First-principles data

Calculations on a substitutional Cd dopant in diamond cubic elemental silicon (charge 0, spin 1, about C3v symmetry, nucleus: Cd with 4 Si at 2.47 to 2.58 Å, part of the defect, 2.57 Å from the atom with the most spin) with HSE06 (remark: the ground state is unsure) yield a net spin on the atom (in its Voronoi cell) of 0.246 electrons, a net s spin on the atom (in its PAW sphere) of -0.008 electrons, a net p spin on the atom (in its PAW sphere) of 0.140 electrons, a net d spin on the atom (in its PAW sphere) of 0.026 electrons and a net f spin on the atom (in its PAW sphere) of 0.002 electrons.